monoclinic ZrO$_2$ in No. 14, Si–O complex (Si$_{Zr}$–O$_{i}$), charge 0, at a 3-fold site of O, C1 symmetry, atom: the defect's O, with 1 O, 1 Si and 1 Zr as neighbours by r2SCAN (remark: the structure may be metastable in r2SCAN) → maximum eigenvalue of the atom's 3×3 on-site Hessian block (all other atoms frozen) 33.0 eV/Å², on-site IFC (intermediate axis, other atoms fixed) 15.9 eV/Å², smallest eigenvalue of the on-site force-constant matrix with all other atoms held fixed 5.02 eV/Å²
α-quartz SiO$_2$, C–F complex (CSi–FO), charge -1, C1 symmetry, atom: the defect's C, with 3 O and 1 Si as neighbours by r2SCAN → maximum eigenvalue of the atom's 3×3 on-site Hessian block (all other atoms frozen) 36.3 eV/Å², on-site IFC (intermediate axis, other atoms fixed) 31.8 eV/Å², smallest eigenvalue of the on-site force-constant matrix with all other atoms held fixed 21.3 eV/Å²